PBEsol+DMFT predicts that Fe4CoPdNi2 (I4/mmm, No. 139) has a largest local d moment surviving at long times in the paramagnet of 2.199 Bohr magnetons and a largest instantaneous d-shell magnetic moment of 2.569 Bohr magnetons.
PBEsol+DMFT gives Fe2PtPd2Ni2 (C2/m, No. 12) a largest local d moment surviving at long times in the paramagnet of 2.718 Bohr magnetons and a largest instantaneous d-shell magnetic moment of 2.889 Bohr magnetons.
PBEsol+DMFT predicts that Fe2Si (P-3m1) (-0.5% biaxial strain in the (0001) plane) has a largest local d moment surviving at long times in the paramagnet of 2.291 Bohr magnetons and a largest instantaneous d-shell magnetic moment of 2.566 Bohr magnetons.
PBEsol+DMFT gives AgCo4 (I4/m) (+1.5% biaxial strain in the (001) plane) a largest local d moment surviving at long times in the paramagnet of 1.018 Bohr magnetons, a largest instantaneous d-shell magnetic moment of 1.674 Bohr magnetons and a QP mass enhancement of 2.846.
PBEsol+DMFT gives Pd3CuO (Pm-3m, No. 221) a largest local d moment surviving at long times in the paramagnet of 0.091 Bohr magnetons, a largest instantaneous d-shell magnetic moment of 0.804 Bohr magnetons and a QP mass enhancement of 1.173.
PBEsol+DMFT predicts that TiRu2Ni (P4/mmm, No. 123) (cell parameters taken from WRu2Ni) has a largest local d moment surviving at long times in the paramagnet of 0.142 Bohr magnetons, a largest instantaneous d-shell magnetic moment of 1.573 Bohr magnetons and a QP mass enhancement of 1.242.
PBEsol+DMFT gives Cs2NiBr5 (P4/mmm, No. 123) a largest local d moment surviving at long times in the paramagnet of 0.888 Bohr magnetons, a largest instantaneous d-shell magnetic moment of 1.439 Bohr magnetons and a QP mass enhancement of 2.854.
PBEsol+DMFT gives AlB2-type vanadium diboride (cell parameters taken from MnB2) a largest local d moment surviving at long times in the paramagnet of 0.126 Bohr magnetons, a largest instantaneous d-shell magnetic moment of 1.749 Bohr magnetons and a QP mass enhancement of 1.164.
PBEsol+DMFT gives Ti4InN2S (P-6m2, No. 187) ((11-20)-plane biaxial strain: -2.4%) a largest local d moment surviving at long times in the paramagnet of 0.102 Bohr magnetons, a largest instantaneous d-shell magnetic moment of 1.554 Bohr magnetons and a QP mass enhancement of 1.192.
PBEsol+DMFT gives VFe2Ni3 (P4/mmm) (+2.4% biaxial strain in the (001) plane) a largest local d moment surviving at long times in the paramagnet of 2.235 Bohr magnetons and a largest instantaneous d-shell magnetic moment of 2.587 Bohr magnetons.
PBEsol+DMFT gives HfMoSi3C5 (P3m1, No. 156) a largest local d moment surviving at long times in the paramagnet of 0.244 Bohr magnetons, a largest instantaneous d-shell magnetic moment of 1.739 Bohr magnetons and a QP mass enhancement of 1.172.
PBEsol+DMFT predicts that ZrTaNb (P3m1, No. 156) has a largest local d moment surviving at long times in the paramagnet of 0.140 Bohr magnetons, a largest instantaneous d-shell magnetic moment of 1.746 Bohr magnetons and a QP mass enhancement of 1.053.
PBEsol+DMFT predicts that LaRu2CP (Cmcm, No. 63) has a largest local d moment surviving at long times in the paramagnet of 0.046 Bohr magnetons, a largest instantaneous d-shell magnetic moment of 1.507 Bohr magnetons and a QP mass enhancement of 1.099.
PBEsol+DMFT predicts that Mg2MnSe3 (Imm2, No. 44) (pressurized to 2 GPa) has a largest local d moment surviving at long times in the paramagnet of 4.789 Bohr magnetons and a largest instantaneous d-shell magnetic moment of 4.811 Bohr magnetons.
PBEsol+DMFT predicts that CuB2GeO6 (R-3, No. 148) has a largest local d moment surviving at long times in the paramagnet of 0.930 Bohr magnetons and a largest instantaneous d-shell magnetic moment of 0.967 Bohr magnetons.
PBEsol+DMFT gives Fe3Al (Fm-3m) (-3.6% uniaxial strain along [111], other dimensions held) a largest local d moment surviving at long times in the paramagnet of 2.145 Bohr magnetons and a largest instantaneous d-shell magnetic moment of 2.494 Bohr magnetons.
PBEsol+DMFT predicts that Pd4CuIn (C2/m, No. 12) has a largest local d moment surviving at long times in the paramagnet of 0.019 Bohr magnetons, a largest instantaneous d-shell magnetic moment of 0.641 Bohr magnetons and a QP mass enhancement of 1.035.
PBEsol+DMFT predicts that BaYMn4P4 (P4/mmm, No. 123) (pressurized to 6 GPa) has a largest local d moment surviving at long times in the paramagnet of 1.101 Bohr magnetons, a largest instantaneous d-shell magnetic moment of 2.162 Bohr magnetons and a QP mass enhancement of 2.507.
PBEsol+DMFT gives TiCo (Pm-3m, No. 221) ((110)-plane biaxial strain: -2%) a largest local d moment surviving at long times in the paramagnet of 0.390 Bohr magnetons, a largest instantaneous d-shell magnetic moment of 1.623 Bohr magnetons and a QP mass enhancement of 1.544.
PBEsol+DMFT predicts that Tl2VSCl5 (I4mm, No. 107) has a largest local d moment surviving at long times in the paramagnet of 0.000 Bohr magnetons and a largest instantaneous d-shell magnetic moment of 1.625 Bohr magnetons.
PBEsol+DMFT gives VSCl (C2/m) a largest local d moment surviving at long times in the paramagnet of 0.756 Bohr magnetons, a largest instantaneous d-shell magnetic moment of 1.920 Bohr magnetons and a QP mass enhancement of 1.958.
PBEsol+DMFT predicts that Ba2Mg4CoPt (Amm2, No. 38) (Amm2 chemical order, 44% hetero-pairs) has a largest local d moment surviving at long times in the paramagnet of 0.717 Bohr magnetons, a largest instantaneous d-shell magnetic moment of 1.384 Bohr magnetons and a QP mass enhancement of 1.531.
PBEsol+DMFT gives MnPd (P4/mmm, No. 123) (pressurized to 3 GPa) (remark: not the ground state) a largest local d moment surviving at long times in the paramagnet of 3.907 Bohr magnetons and a largest instantaneous d-shell magnetic moment of 3.997 Bohr magnetons.
PBEsol+DMFT gives Mn2CoCd (F-43m, No. 216) (remark: not the ground state) a largest local d moment surviving at long times in the paramagnet of 3.382 Bohr magnetons and a largest instantaneous d-shell magnetic moment of 3.568 Bohr magnetons.